First-principles data

KNbO2 (R3m) / LDA / direction-averaged hole mass mh (harmonic mean) 0.503 m_e
InGaO3 (Cmc21), uniaxial strain ∥ [100]: -1.5% / RS-DDH / theoretical band gap 4.2 eV [expt.: unstrained InGaO3 (β-Ga2O3 type, C2/m): band gap = 3.3 eV (approximate)]
BePb4SSe4 (R3m) / HSE06 / theoretical band gap 1.1 eV
SnPbSi6 (P-42m) / r2SCAN / volume per atom 24 A^3/atom
YNiGa (P63/mmc) / r2SCAN / volume per atom 18 A^3/atom
Ag3TaSe2Te2 (Cmm2) / PET-MAD-S 1.6 (machine-learned potential) / lowest zone-center optical phonon frequency (negative if imaginary) 32.72 cm^-1 / mean phonon thermal conductivity κph at a temperature of 300 K 0.996 W/(m·K) / direction-averaged lattice contribution to the thermal conductivity at 300 K with every element isotopically pure 0.998 W/(m·K)
V3Mo3Sn2 (R32) / TM / density of states N(E) averaged over approximately EF ± 0.2 eV 0.475 states/eV per atom
Sc2InAlN4 (P4mm), under biaxial strain of +1.5% in the (001) plane / r2SCAN / strain energy 5.211 meV/atom / average in-plane stress (σxx + σyy)/2 (tensile > 0) 5.090 GPa
MgAl2S4 (P-42m) / vdW-DF / formation energy -1.4 eV atom⁻¹
Au2AgCoIn2 (P-4m2) / PBEsol (remark: not the ground state) / volume per atom 20 A^3/atom
Li2CdCl2Br2 (Cmmm) / PBEsol (remark: without LO-TO splitting) / highest Γ-point phonon frequency 303 cm^-1
NH4At (Imm2) / HSE06 (remark: doubtful: the pseudopotential, basis or grid may have caused an error) / theoretical minimum direct band gap 6.995 eV
Zr2ZnAl (Pmmm) / PBEsol / density of states N(E) averaged over approximately EF ± 0.2 eV 0.700 states/eV per atom / mean Fermi velocity ⟨vF⟩ 3.570 10⁵ m/s / shear modulus (VRH average) 44.61 GPa / VRH Young's modulus 117.9 GPa / isotropically averaged Drude plasma energy 4.156 eV / bulk resistivity × MFP, directional mean 12.58 10⁻¹⁶ Ω m²
BC8 silicon, P = 4 GPa / modified Tersoff (force field) (remark: without LO-TO splitting) / highest Γ-point phonon frequency 553 cm^-1 [expt.: Si (diamond, Fd-3m) at ambient pressure: highest zone-centre phonon = 521 cm⁻¹ (Raman scattering)]
In5P2Sb3 (I-4m2) / HSE06 / theoretical minimum direct band gap 0.312 eV
SiC (P42/mnm), +1.6% biaxial strain in the (001) plane, other dimensions held / r2SCAN / strain energy 8.555 meV/atom / average in-plane stress (σxx + σyy)/2 (tensile > 0) 7.849 GPa
CaLaPdZn2 (Imm2), under biaxial strain of +2.4% in the (100) plane / PBEsol (remark: without LO-TO splitting) / highest Γ-point phonon frequency 209 cm^-1
InBiO2 (R-3m) / PBEsol (remark: without LO-TO splitting) / highest Γ-point phonon frequency 509 cm^-1
AlBN2 (Pmn21), P = 16 GPa / PBEsol / lowest zone-center optical phonon frequency (negative if imaginary) 280.3 cm^-1 / mean phonon thermal conductivity κph at a temperature of 300 K 125.2 W/(m·K) / direction-averaged lattice contribution to the thermal conductivity at 300 K with every element isotopically pure 128.3 W/(m·K)
AlBNP (Pmc21) / PBEsol on HSE06 bands + spin-orbit coupling / spherically averaged electron mobility μn (300 K) 105.2 cm² V⁻¹ s⁻¹ / μn (∥ strain plane, avg., 300 K) 141.9 cm² V⁻¹ s⁻¹ / electron mobility μ⊥ (perpendicular to the strained plane, T = 300 K) 31.93 cm² V⁻¹ s⁻¹ / μp at 300 K (isotropic average) 143.2 cm² V⁻¹ s⁻¹ / mean μp within the strained plane at T = 300 K 176.0 cm² V⁻¹ s⁻¹ / hole mobility perpendicular to the strained plane at 300 K 77.56 cm² V⁻¹ s⁻¹
WCrO4 (Immm) / MGGAC / largest local magnetic moment (spin contribution) 2.780 Bohr magnetons
lithium fluoride (P63/mmc) / TASK / theoretical minimum direct band gap 11.70 eV [expt.: LiF (Fm-3m): band gap = 13.7 eV (single crystal, optical absorption)]
In3Ga5Se5S3 (P3m1), under biaxial strain of +0.75% in the (0001) plane / HSE06+D3(BJ) / theoretical minimum direct band gap 1.464 eV / strain energy 0.989 meV/atom / average in-plane stress (σxx + σyy)/2 (tensile > 0) 0.861 GPa
CuNiP (F-43m) / PBEsol / lowest zone-center optical phonon frequency (negative if imaginary) 197.2 cm^-1 / λe-ph 0.313 / conduction-electron mean free path at 300 K 8.991 nm